DFT results

Within r2SCAN shifted to the HSE06 gap, Cu2CmO4 [I41/a] is found to have a refractive index at long wavelengths of 2.73, an electronic permittivity of 7.43, a refractive index at 589 nm of 3.49, a birefringence at long wavelengths of 0.669, a birefringence at 589 nm of 1.177 and an onset of direct absorption at 1 per μm of 1.81 eV.